Formula, Case, Functional, Remark, V character at the bottom of the conduction band [%], CBM spin splitting (minority − majority) [eV]
HfS2 (P-3m1) with 4.17% V substitution for Hf (6.2×10²⁰ cm⁻³), "bulk layered crystal, periodic array of neutral dopants, at the undoped r2SCAN+rVV10 lattice, no spin-orbit coupling", LAK on r2SCAN+rVV10 geometries, not checked against measurements, 12, -0.101